| crystal | space group | system | theory | calculated band gap E_g [eV] |
|---|---|---|---|---|
| WMo2Se2Te4 | P3m1 | +2% biaxial strain in the (0001) plane, other dimensions held | HISS | 0.60 |